Task: estimate the r2SCAN result for the Σ3 (111)[1-10] symmetric tilt grain boundary in CsCl-type RuAl with interstitial B (most stable interstitial site that displaces no host atom, one solute atom per 0.62 nm²) (remark: not checked against measurements).
Answer: energy change on segregation from an interstitial site in bulk RuAl (negative if energetically favourable) 0.14 eV